1. In2CuNi2 (10-10) surface (P-3m1), 10.7 Å thick film: r²SCAN mean nearest-neighbor separation 2.496 Å, film thickness t from the outermost nuclear positions 9.617 Å, minimum nearest-neighbour distance 2.412 Å
2. In8Zn (100) surface (I4/mmm), 9.9 Å thick film: PBEsol mean nearest-neighbor separation 3.038 Å, film thickness t from the outermost nuclear positions 8.302 Å, minimum nearest-neighbour distance 2.930 Å
3. V7Ru (I4/mmm), (100) surface, 6.3 Å film: r²SCAN mean nearest-neighbor separation 2.511 Å, film thickness t from the outermost nuclear positions 4.165 Å, minimum nearest-neighbour distance 2.484 Å
4. RhIr2Sc4 (0001) surface (R-3m), 7.3 Å thick film: r²SCAN mean nearest-neighbor separation 2.722 Å, film thickness t from the outermost nuclear positions 5.436 Å, minimum nearest-neighbour distance 2.718 Å
5. Ga2Os (001) surface (Fddd), 6.5 Å thick film: r²SCAN mean nearest-neighbor separation 2.583 Å, film thickness t from the outermost nuclear positions 4.558 Å, minimum nearest-neighbour distance 2.507 Å
6. V2AlC (R3m), (11-20) surface, 5.8 Å film: r²SCAN mean nearest-neighbor separation 2.127 Å, film thickness t from the outermost nuclear positions 4.566 Å, minimum nearest-neighbour distance 1.953 Å
7. Ti2Zr2N3 (001) surface (C2/m), 10.2 Å thick film: r²SCAN mean nearest-neighbor separation 2.083 Å, film thickness t from the outermost nuclear positions 8.477 Å, minimum nearest-neighbour distance 1.947 Å
8. Co2SmGe2 (101) surface (I4/mmm), 7.3 Å thick film: PBEsol mean nearest-neighbor separation 2.351 Å, film thickness t from the outermost nuclear positions 6.473 Å, minimum nearest-neighbour distance 2.182 Å